Simulation summary

formula & space group & case & method & remark & result \\
\hline
reaction Ti(CH3)Cl3(g) + 2 SiH3N(CH3)2(g) → TiSi2(s) + 2 CH3NCH2(g) + 2 H2(g) + CH4(g) + 3 HCl(g) & - & - & rev-vdW-DF2 & this method missed its lab check, putting depositions too far uphill & ΔE_elec of reaction 3.82 eV; ΔG_rxn (200 °C, each gas at 1 bar) 0.65 eV; ΔG_rxn (300 °C, each gas at 1 bar) 0.06 eV; ΔG_rxn (400 °C, each gas at 1 bar) -0.53 eV \\
zircon-type HfSiO₄ & - & H in an interstitial position complexed with a substitutional Y impurity at the Hf site (Hᵢ–Y_Hf), charge -1, spin 1/2, about C1 symmetry, nucleus: Y with 8 O at 2.22 to 2.41 Å and 1 H at 2.71 Å, part of the defect, 2.71 Å from the atom with the most spin & r²SCAN on HSE06 geometries & this charge is never the stable one & integrated spin magnetization in the atom's Voronoi volume -0.004 electrons \\
α-cristobalite SiO2(101) with 4.9 single silanols per nm² & - & reaction O-SiF3* + H2O → O-SiF2(OH)* + HF (co-reactant's ligand exchange; following O-H* + SiF4 → O-SiF3* + HF; the grafted Si is bonded to one O of the surface), 1.63 nm² cell & transition-state theory on HSE06-D3(BJ)//r²SCAN+rVV10 & r2SCAN+rVV10 missed its lab check on barriers; a higher saddle may lie on the way & common logarithm of the rate coefficient in s⁻¹ for reaction from the adsorbed state at T = 300 °C 4.6; common logarithm of the rate coefficient in s⁻¹ for reaction from the adsorbed state at T = 400 °C 5.5 \\
hydroxylated (001) face of anatase-phase TiO₂ bearing 4.7 terminal OH groups per square nanometer & - & C atom (in C2H8N, which has no bond to the surface; bonded to 3 H and N; one of 2 alike) of reacted HNMe2 (turned into C2H8N (with H from the slab, with no bond to the surface)), 0.78 nm⁻² coverage & PBEsol ΔSCF on r²SCAN+rVV10 geometries & not checked against measurements; the real surface's full reconstruction is left out; other products may be lower & C 1s XPS chemical shift relative to C bonded to 3 H and N in gaseous dimethylamine (HNMe2) 0.97 eV \\
H-covered AlN(000-1) & - & reaction GaCl(g) + H* → GaHCl* (insertion in a surface bond) at a surface N atom, H on three top atoms in four, 1.00 nm² cell & RPBE//r²SCAN+rVV10 & not checked against measurements & E_act (adsorbed reactants → TS) 1.71 eV; transition-state energy relative to the separated reactants 1.10 eV; ΔE‡_rev 1.07 eV \\
unsupported 6-cation-layer Hf₀.₅Zr₀.₅O₂ (1̄11) slab cleaved from the monoclinic P21/c phase & - & Hf and Zr on alternating cation planes, unpassivated surfaces, 2 Sc_Hf and 1 V_O per 44 Å² supercell, dopants in the next-to-outermost cation layer & PBEsol on r²SCAN+rVV10 geometries & the same calculation in r2SCAN+rVV10 missed its lab check; includes a move of the O vacancy to the surface & segregation energy from the film center, negative if favorable -0.291 eV per Sc \\
SiO₂ on fully strained Si₀.₇₅Ge₀.₂₅(001) (a_∥ = a_Si) & - & Si dangling bond (backed by two Si and one Ge, a model of the Pb1 centre) with P in place of the Si near the interface, 1.0 Å deep in Si₀.₇₅Ge₀.₂₅, measured from interface 1 & DFT-r2SCAN & one site in one model; not checked against measurements & passivation reaction energy (negative if exothermic) exchanging atoms with black P and Si (Fermi level at mid-gap of Si0.75Ge0.25) -1.44 eV \\
amorphous ternary oxide containing indium and zinc in a mole ratio of 1 to 2 & - & O atom (bonded to 3 In and 1 Zn; 3.90 Å from the defect) at interstitial H (charge +1; as a hydroxyl; nearest metals Zn at 2.4 Å, Zn at 2.4 Å, Zn at 2.5 Å, Zn at 2.6 Å and In at 2.8 Å) & HSE06 on r²SCAN geometries & such values missed their lab check; a learned potential made the glass & ¹⁷O quadrupole coupling constant (C_Q) -1.97 MHz \\
Ni_i in amorphous Si₄O₅N₂ & - & charge state +2, E_F at midgap, averaged over the lowest-energy site of each cell & HSE06 on r²SCAN geometries & not checked against measurements; a learned potential made the glass & solution energy relative to an isolated Ni atom -0.73 eV \\
wurtzite GaN & P6₃mc & substitutional Sc impurity at the Ga site complexed with a substitutional Cd impurity at the Ga site (ScGa–CdGa), charge 0, spin 1/2, about Cs symmetry, nucleus: Sc with 4 N at 2.04 to 2.07 Å, part of the defect, 5.2 Å from the atom with the most spin & PBEsol on HSE06 geometries & not checked against measurements & C_Q(⁴⁵Sc) -8.71 MHz \\
rutile SnO2 & P42/mnm & Nb on Sn's site next to Zn on Sn's site, charge 0, spin 1/2, about Cs symmetry, nucleus: Nb with 6 O at 1.84 to 2.10 Å, part of the defect, 4.91 Å from the atom with the most spin & DFT-HSE06 & not checked against measurements & C_Q(⁹³Nb) -31.1 MHz; electric field gradient asymmetry parameter 0.78 \\
zincite (ZnO) & - & substitutional vanadium impurity at the Zn site, spin-polarized, total moment 0 μB at charge state +3 and 1 μB at charge state +2 & HISS & such values missed their lab check & full width at half maximum of the emission band at 0 K for electron capture at charge +3 0.58 eV \\
SiH₃N(CH₃)₂* ⟶ N(CH₃)₂* + SiH₃* on Co/Si-terminated CoSi(100) with an Cl areal density of 8.5 atoms per nm² & - & cell cross-section 1.17 nm^2 & harmonic transition-state theory on r²SCAN+rVV10//rev-vdW-DF2 & the same calculation in rev-vdW-DF2 missed its lab check on clean surfaces' barriers; the surface itself rearranges; the layer rearranges into a higher form than its reference, and a lower one may exist; a lower path, on which other bonds change too, may exist; only an estimate, as no saddle converged; the slab's lower magnetic state isn't used; may be too fast, as any rise to the separated fragments isn't counted & base-10 logarithm of the forward reaction rate constant in s⁻¹ at 200 °C -28.1; base-10 logarithm of the forward reaction rate constant in s⁻¹ at 300 °C -21.6; base-10 logarithm of the forward reaction rate constant in s⁻¹ at 400 °C -17.0; decadic logarithm of the reactive sticking coefficient at 300 °C in the absence of blocking by the layer -34.6 \\
NH₃* + O* -> NH₂* + OH* on Pt (111) & - & - & RPBE//rev-vdW-DF2 & the saddle is mainly another motion than the bond's breaking & reaction barrier referenced to the separately adsorbed reactants 1.81 eV \\
polar orthorhombic (Pca21) HfO2 with Sr on 6.25% of the cation sites and Nb on 12.5% of the cation sites & - & stress-free, one quasi-random Hf26Nb4Sr2O64 cell, uniform polarization reversal with the polar and spacer layers swapping roles & r²SCAN+rVV10 & not checked against measurements & ferroelectric switching barrier 54.3 meV per formula unit; energy of the polarization-reversed state with respect to the starting state, for a fixed dopant arrangement 4.9 meV per formula unit; spontaneous polarisation along c, taken as half the switched charge 51.2 μC/cm² \\
HfN & Fm3̄m & Os in solid solution, rich limits from the elemental reference phases or the onset of spontaneous vacancy formation, neglecting secondary compound phases & RPBE on r²SCAN geometries & the same calculation in r2SCAN missed its lab check & equilibrium E_a for Hf-vacancy-assisted diffusion from the ground-state site, Hf-rich 3.14 eV; equilibrium E_a for N-vacancy-assisted diffusion from the ground-state site, Hf-rich 2.97 eV; equilibrium E_a for Hf-vacancy-assisted diffusion from the ground-state site, N-rich 2.37 eV; equilibrium E_a for N-vacancy-assisted diffusion from the ground-state site, N-rich 5.27 eV \\
amorphous In-Ga-Zn oxide (In:Ga:Zn = 3:2:1) & - & O atom (bonded to 1 In and 2 Ga; 2.70 Å from the defect) at an O vacancy with two H 2.1 and 4.1 Å away (charge +2; as one H on metal and a hydroxyl; the missing O was bonded to 1 In and 2 Ga; the metals nearest to the vacant site are Ga at 2.4 Å, In at 2.5 Å, Ga at 2.6 Å, In at 3.2 Å and In at 3.3 Å) & LAK on r²SCAN geometries & such values missed their lab check; a learned potential made the glass; the sign means little, as η is near 1 & ¹⁷O quadrupole coupling constant (C_Q) -3.80 MHz \\
cubic Y₂O₃ & - & O self-interstitial complexed with a substitutional Zr impurity at the Y site (Oᵢ–Zr_Y), ground-state configuration in each charge state & DFT-HSE06 & not checked against measurements & lowest eigenvalue of the elastic dipole tensor in charge state +1, with the Fermi level at the VBM (positive for lattice expansion) -5.6 eV; elastic dipole P_mid (intermediate eigenvalue, positive for outward expansion of the crystal), charge +1, E_F = VBM 1.6 eV; highest principal component of the elastic dipole tensor, P_max (charge state +1, Fermi level at the valence band maximum, positive for expansion of the host) 5.7 eV \\
*(CH₃)₃CNH₂ → *CH₃C(CH₂)(CH₃)NH₂ + *H on (CH₃)₃CN*-precovered Mo(110), 2.9 (CH₃)₃CN* nm⁻² & - & cell cross-section 1.75 nm^2 & RPBE//rev-vdW-DF2 & the clean surface's cell may differ in width & ΔE_TS relative to the clean surface (gas-phase reference for both) 2.11 eV \\
an extra Sn atom in hydrogenated amorphous carbon (a-C:H) with 36% H & - & charge 0, mean over cells & DFT-r2SCAN & the glass is a bond-switching model & Bader charge of Sn at the highest-energy point of the migration path 0.35 e; M_tot at the migration TS 0.0 μ_B; nearest-neighbour distance of Sn at the migration saddle point 2.05 Å; deformation energy of the glass at the diffusion transition state 1.01 eV \\
amorphous ternary oxide containing gallium and zinc in a mole ratio of 1 to 1 & - & O atom (neighbours Ga at 1.86 Å (which has 4 O), Ga at 1.87 Å (4 O), Zn at 1.96 Å (4 O)), non-defective cell, melt-quench realization 1, spectrum broadened by 1 eV, photon energies calibrated using the experimental ZnO peak & LAK with a full core hole on r²SCAN geometries & such values missed their lab check; a learned potential made the glass & rising-edge energy at 0.25 Mb in the O K-edge absorption spectrum 532.51 eV; centroid energy of the O K-edge absorption spectrum between 528 and 548 eV 538.47 eV; photon energy of the 1st of 2 absorption maxima at the oxygen K edge 534.4 eV; energy position of oxygen K-edge XANES peak 2 of 2 538.1 eV \\
Al3Sc & Pm-3m & L12 structure, in biaxial tension in (111), equal strains in the plane, free along its normal & DFT-r2SCAN & - & length of the most stretched Al–Al bond at 0% biaxial strain 2.887 Å; length of the most stretched Al–Al bond at 0.8% biaxial strain 2.910 Å; length of the most stretched Al–Al bond at 2% biaxial strain 2.945 Å; length of the most stretched Al–Al bond at 4% biaxial strain 3.002 Å; length of the most stretched Al–Al bond at 6% biaxial strain 3.060 Å; length of the most stretched Al–Al bond at 8% biaxial strain 3.118 Å \\
single phosphorus atom on the (110) face of copper & - & - & transition-state theory on PBEsol with r²SCAN+rVV10's prefactor & the same calculation in r2SCAN+rVV10 missed its lab check on barriers & rate constant k_hop(25 °C) per path, easiest direction 420000 s⁻¹; rate constant k_hop(100 °C) per path, easiest direction 1.1e+07 s⁻¹; rate constant k_hop(250 °C) per path, easiest direction 4.4e+08 s⁻¹; rate constant k_hop(400 °C) per path, easiest direction 3.4e+09 s⁻¹ \\
amorphous Ga2O3 & - & Ga atom (neighbours O at 1.82, 1.84 and 1.88 Å; H at 1.58 Å; nearest metal Ga at 3.03 Å; 1.58 Å from the defect) at an O vacancy holding one H (charge +1; as H on metal; the missing O was bonded to 3 Ga; nearest metals Ga at 1.7 Å, Ga at 1.9 Å, Ga at 2.3 Å, Ga at 3.0 Å and Ga at 3.7 Å) & r²SCAN ΔSCF & not checked against measurements; a learned potential made the glass; without the cell's charged background, about 0.2 eV higher per unit of positive charge & Ga 2p BE shift vs. mean Ga BE of the defect-free film 0.33 eV \\